{"compound": "tetragonal CuAg2SbSe4", "space_group": "I-42m, no. 121", "method": "r2SCAN+rVV10", "volume [Å^3/atom]": 25.3}
{"compound": "NbRu35", "space_group": "P-6m2", "system": "no spin", "method": "r2SCAN meta-GGA", "volume [Å^3/atom]": 13.6}
{"compound": "cubic GaZnZr6", "space_group": "Pm-3, no. 200", "method": "r2SCAN meta-GGA", "volume [Å^3/atom]": 20.7}
{"compound": "monoclinic SnCdAu2", "space_group": "Pm, no. 6", "method": "r2SCAN meta-GGA", "volume [Å^3/atom]": 21.0}
{"compound": "rhombohedral InBi3Se6", "space_group": "R3m, no. 160", "method": "r2SCAN+rVV10", "volume [Å^3/atom]": 28.2}
{"compound": "SrPd2In", "space_group": "Pnma", "method": "r2SCAN+rVV10", "volume [Å^3/atom]": 22.5}
{"compound": "cubic CuAg26F27", "space_group": "Fm-3m, no. 225", "method": "r2SCAN meta-GGA", "volume [Å^3/atom]": 14.7}
{"compound": "MgPd2Ag", "space_group": "Fm-3m", "method": "r2SCAN meta-GGA", "volume [Å^3/atom]": 15.8}